With r2SCAN meta-GGA, we obtain for Cl substituting for Se (site 2 of 3) in V2Sn2S5Se3 (Pm) (1 in 6) a total spin magnetic moment of the cell of 4.953 μ_B and a largest on-site spin moment of 1.508 μ_B.